Within DFT (PBEsol), LiLaGeP$_2$ (Pmmm) is found to have a density of states within about 0.2 eV of the Fermi level of 0.293 states/eV per atom.
Ni$_4$CuIn$_5$ (P4/m) was studied in DFT-LDA, where its density of states within about 0.2 eV of the Fermi level equals 0.347 states/eV per atom.